DFT-r2SCAN predicts that the I interstitial (I_i) in iridium monosilicide in Pnma (another low site, I takes a site of Si and pushes that atom out, I next to 6 Ir and 3 Si, host Si displaced off the lattice sites, 0.13 Å from the nearest ideal Si site) (remark: not checked against measurements; the lowest interstitial has a host atom off its site, which may take a high barrier to reach; the small cell strains the interstitial, raising its energy) has an E − E_ref (no ZPE, ref. = most stable site in r2SCAN, with I adjacent to 6 Ir + 3 Si and host Si moved off-lattice) of 0.10 eV.
RPBE gives WSi2 in I4/mmm (remark: not checked against measurements; may not be converged with the cell's size) an unbound Schottky defect formation energy per f.u. of 5.16 eV, an E_f of an antisite pair at infinite separation of 8.33 eV and a formation energy of an Si Frenkel pair (isolated vacancy and interstitial) of 7.38 eV.
r²SCAN + one-dimensional multiphonon theory with HSE06 coupling predicts that C on Si's site next to Te on Si's site in diamond cubic Si in Fd-3m (net spin 1 μB at charge +1 and 0 μB at charge 0) (remark: from an extrapolated curve; other routes probably dominate; such values missed their lab check badly, and real capture can be far faster) has a σn (direct multiphonon, 300 K, q = +1) of 8.6e-18 cm².
DFT-r2SCAN predicts that aluminum-doped ZnSe (F-43m) with a dopant concentration of 6.9×10²⁰ atoms/cm³ (3.12% of the zinc replaced) (periodic array of neutral dopants, at the undoped r2SCAN lattice, no spin-orbit coupling) (remark: not checked against measurements) has a scattering potential of the dopant for conduction electrons (product of cell volume and r.m.s. matrix element, wave vector change 0.55 Å⁻¹, 1.38 eV from the band edge) of 29 eV Å³.
PW6B95-D3(BJ)//ωB97X-D3(BJ) gives the product complex of the gas-phase protolysis Co(EtCp)2 + HCl → Co(EtCp)Cl + EtCpH (doublet; EtCpH: 1-ethylcyclopentadiene) (remark: not checked against measurements) a H_rel (298 K, separated reactants as zero) of -20.0 kJ mol⁻¹.
DFT-HSE06 predicts that vanadium (V, which isn't a vacancy) on La's site in hexagonal La2O3 in P-3m1 (net spin 3 μB at charge -1 and 4 μB at charge -2, in a metastable form at charge -2) (remark: the host itself traps this carrier about as well) has an E(-2/-1) - E_VBM of 4.91 eV and an E_CBM - E(-2/-1) of 0.33 eV.
ωB97M-V/SMD//B3LYP-D4 gives the aqueous cleavage of the Si-O bond of Si(OH)3-OH by water (helped by NH3) (3 further explicit waters, etchant at 1 mol/L, associative path) (remark: this method missed its lab check) a Δ‡G at 25 °C (greatest increase from the reactants or any preceding local minimum) of 59.6 kJ mol⁻¹, a log10(k_Eyring/s⁻¹) per bond at 25 °C with 1 mol/L etchant of 2.4 and a log10 of the bimolecular Eyring rate constant per bond (L mol⁻¹ s⁻¹, 25 °C, dilute limit) of 2.4.
HSE06-D3(BJ)//r²SCAN+rVV10 predicts that the reaction In* + 3 F* + PEt3(g) → In vacancy + InF3(PEt3)(g) at a top In atom (originally bonded to 3 O and 3 F) on In2O3(111) (bixbyite, Ia-3, fluorinated surface, 3.4 F/nm²) (1.78 nm² cell) (remark: not checked against measurements) has an overall reaction energy per atom removed of 4.25 eV.
optB88-vdW on rev-vdW-DF2 geometries predicts that an ordered monolayer of the phosphonic acid C8H19O3P (R-PO(OH)2 → RPO3H* + H*, R = octyl, H* on a surface anion) on bare α-Al2O3(1-102) (2.74 molecules per nm², 2 per cell) (remark: not checked against measurements; protons moved, so the layer isn't quite the equation's product) has a monolayer formation energy per molecule from the uncoated substrate and the vapor (negative values favorable) of -4.92 eV.
PBEsol on HSE06 geometries predicts that an O vacancy (charge 0; 1.9 Å into the amorphous Al2O3 from the interface; nearest its centre are Al at 1.5 Å, Al at 1.8 Å and O at 2.2 Å) in a stack of amorphous Al2O3 on cubic bixbyite In2O3(001) (remark: atoms' shifts narrowly missed their lab check; one small model of the interface) has a change in initial-state Al 2p binding energy caused by the defect at one atom 3.4 Å from its centre of 0.17 eV, a change in initial-state O 1s binding energy caused by the defect at one atom 3.5 Å from its centre of 0.08 eV and a change in initial-state O 1s binding energy caused by the defect at one atom 3.6 Å from its centre of 0.10 eV.
DFT-r2SCAN gives a Hf atom (bonded to 6 O at 2.05 to 2.42 Å and 1 N at 2.10 Å; bonded to the added N; 3.0 Å into the amorphous HfO2 from the electrode's outer plane) at N on O's site (1.3 Å outside the electrode's outer plane) in a stack of W(110)–amorphous HfO2–W(110) junction with O added at an areal density of 6.2 nm⁻² (remark: one small model of the interface; the stack has a lower, rebuilt form) a ground-state atoms-in-molecules (AIM) charge on Hf of 2.57 e and an electron gain on the core-hole atom in bands within about 1 eV of the Fermi level of 0.57.
B3LYP-D4/C-PCM with 12 explicit outer waters gives the neutral complex [Ge(C9H6NO)(OH)3] in water (trigonal bipyramidal, singlet, ligand bound by 1 phenolic O and 1 ring N; ligand, in any protonation state: 8-hydroxyquinolinate) a mean Ge–O(phenolic) bond length of 1.864 Å, an average Ge–N bond distance to the ligand ring of 2.083 Å, an average Ge–OH bond length of 1.813 Å, a no. of H-bonds donated to outer H₂O of 3 and a number of H-bonds accepted from outer-shell waters of 4.
r²SCAN+rVV10//rev-vdW-DF2 predicts that H adatom on the Rh(211) surface with an initial Si areal density of 3.7 nm⁻² (1.07 nm² cell) (remark: the same calculation in rev-vdW-DF2 missed its lab check on clean surfaces; the slab's lower magnetic state isn't used) has a ΔEf (vs. H2(g)) of -0.71 eV and an adsorption energy difference from the bare surface (positive if weaker) of -0.03 eV.
optB88-vdW//rev-vdW-DF2 predicts that the reaction 9 ZrSi2(s) + Zr(N(CH3)2)3Cp(g) → 7 ZrSi(s) + 11 SiC(s) + 3 ZrN(s) + 23/2 H2(g) (remark: this method missed its lab check, putting depositions too far uphill) has an electronic contribution to the reaction energy of -9.44 eV, a reaction free energy ΔG(T = 200 °C, pi = 1 bar for each gas) of -16.73 eV, a reaction free energy ΔG(T = 300 °C, pi = 1 bar for each gas) of -17.73 eV and a reaction free energy ΔG(T = 400 °C, pi = 1 bar for each gas) of -18.74 eV.
DD-r²SCAN predicts that a Mn-on-Ti substitution (MnTi) in anatase titania in I41/amd (net spin 2 μB at charge +1 and 3 μB at charge 0) (remark: the same atoms are lower as another defect; the spin is unsure; may be a broken-symmetry spin state; such barriers missed their lab check, and real ones can be far lower) has a classical barrier for electron capture at charge state +1 (configuration-coordinate diagram) of 0.66 eV.
DFT-r2SCAN predicts that an O atom (bonded to 2 In and 1 Zn; to 1 In and 2 Zn without the defect; 3.00 Å from the defect) at interstitial H (charge -1; as H on metal; nearest metals Zn at 1.6 Å, Zn at 1.7 Å, In at 2.9 Å, In at 3.3 Å and Zn at 3.6 Å) in a-InZnO (In:Zn = 2:1) (remark: not checked against measurements; a learned potential made the glass; usually not the lowest form at this charge; includes a lasting rearrangement of the glass; without the cell's charged background, about 0.2 eV higher per unit of positive charge; with the core hole its sign may differ) has an initial-state oxygen 1s core-electron binding energy minus its mean value in the film without defects of -0.09 eV and an initial-state O 1s core-level shift (CLS) from the same atom's binding energy in the pristine structure of 0.17 eV.